Simulation summary

Within r²SCAN+rVV10//rev-vdW-DF2, Rh(acac)3 adsorbed on Rh(111) precovered with 15.9 Zn per nm² (1.57 nm² cell, acac: acetylacetonate) (remark: the same calculation in rev-vdW-DF2 missed its lab check on clean surfaces; the slab's lower magnetic state isn't used; it binds differently on the clean surface) is found to have a change in adsorption energy from the clean surface (positive if weaker) of 2.62 eV.
SiCl4 adsorbed on a silicon-terminated Mo3Si(110) slab precovered with 4.4 chlorine atoms per nm² (in-plane cell area 1.35 nm²) was studied in RPBE//rev-vdW-DF2 (remark: the same calculation in rev-vdW-DF2 missed its lab check on clean surfaces; it binds differently on the clean surface), where its change in adsorption energy from the clean surface (positive if weaker) equals 0.21 eV.
Within RPBE//rev-vdW-DF2, Ir(CH2CHCHCH2)Cp adsorbed on Ir(111) precovered with 1.9 (Cp) per nm² (1.61 nm² cell) (remark: the same calculation in rev-vdW-DF2 missed its lab check on clean surfaces; the layer has a lower arrangement that the search missed; it binds differently on the clean surface) is found to have a change in adsorption energy from the clean surface (positive if weaker) of 0.15 eV.
Within rev-vdW-DF2, N2H4 adsorbed on Mo(321) precovered with 1.8 acac per nm² (1.67 nm² cell, acac: acetylacetonate) (remark: this method missed its lab check on clean surfaces; the layer has a lower arrangement that the search missed; the clean surface's cell may differ in width) is found to have a change in adsorption energy from the clean surface (positive if weaker) of 0.12 eV.
Ru(C6H6)(chd) adsorbed on Ru(10-15) precovered with 5.9 O per nm² (1.69 nm² cell, chd: 1,3-cyclohexadiene) was studied in r²SCAN+rVV10//rev-vdW-DF2 (remark: the same calculation in rev-vdW-DF2 missed its lab check on clean surfaces; the layer rearranges into a higher form than its reference, and a lower one may exist; an adsorbate's ring lies on the surface, and has nearly left its metal; an adsorbed state may be short-lived; the search may have missed a lower arrangement of the layer), where its change in adsorption energy from the clean surface (positive if weaker) equals 1.03 eV.
SiH3SiH2 on Me-amd-precovered Co/Si-terminated CoSi(100) (3.2 Me-amd/nm²) (1.56 nm² cell, Me-amd: N,N'-dimethylacetamidinate) was studied in optB88-vdW//rev-vdW-DF2 (remark: the same calculation in rev-vdW-DF2 missed its lab check on clean surfaces; the layer has a lower arrangement that the search missed; the clean surface's cell may differ in width), where its change in adsorption energy from the clean surface (positive if weaker) equals 1.81 eV.
Cu(P(CH3)3)(acac) adsorbed on Al-terminated θ-CuAl2(001) precovered with 15.9 Al per nm² (1.83 nm² cell, acac: acetylacetonate) was studied in optB88-vdW//rev-vdW-DF2 (remark: the same calculation in rev-vdW-DF2 missed its lab check on clean surfaces; an adsorbed state may be short-lived; a bond is so stretched that an adsorbate may be little more than its pieces; the clean surface was searched harder than the layer; it binds differently on the clean surface), where its change in adsorption energy from the clean surface (positive if weaker) equals 1.01 eV.
AlH3(N(CH3)3) adsorbed on the Al/Sc-terminated (111) surface of Al3Sc, precovered with 3.4 N(CH3)2/nm² (in-plane cell area 1.16 nm²) was studied in rev-vdW-DF2 (remark: this method missed its lab check on clean surfaces; the layer rearranges into a higher form than its reference, and a lower one may exist; an adsorbed state may be short-lived; it may split as it lands), where its change in adsorption energy from the clean surface (positive if weaker) equals 0.98 eV.
Within r²SCAN+rVV10//rev-vdW-DF2, SiHI2 adsorbed on Ni/Si-terminated NiSi(111) precovered with 8.6 CO per nm² (1.16 nm² cell) (remark: the same calculation in rev-vdW-DF2 missed its lab check on clean surfaces; the layer rearranges into a higher form than its reference, and a lower one may exist; an adsorbed state may be short-lived) is found to have a change in adsorption energy from the clean surface (positive if weaker) of 1.96 eV.
NbF5/NbSi2(10-12) (Si termination, N(CH3)2 precoverage 3.3 nm⁻²) (in-plane cell area 1.53 nm²) was studied in rev-vdW-DF2 (remark: this method missed its lab check on clean surfaces; the surface itself rearranges; an adsorbed state may be short-lived; a ligand has nearly left the adsorbed molecule; the search may have missed a lower arrangement of the layer), where its change in adsorption energy from the clean surface (positive if weaker) equals -0.18 eV.
Within r²SCAN+rVV10//rev-vdW-DF2, TaBr5 adsorbed on silicon-terminated TaSi2(10-12) after deposition of 11.8 at./nm² of silicon (in-plane cell area 1.53 nm²) (remark: the same calculation in rev-vdW-DF2 missed its lab check on clean surfaces; an adsorbed state may be short-lived; the clean surface was searched harder than the layer) is found to have a change in adsorption energy from the clean surface (positive if weaker) of 0.56 eV.
Within RPBE//rev-vdW-DF2, SiH3CH3 adsorbed on Si-terminated CoSi2(111) carrying 4.0 preadsorbed C5H5 per nm² (in-plane cell area 1.49 nm²) (remark: the same calculation in rev-vdW-DF2 missed its lab check on clean surfaces; the layer has a lower arrangement that the search missed; the clean surface's cell may differ in width) is found to have a change in adsorption energy from the clean surface (positive if weaker) of 0.09 eV.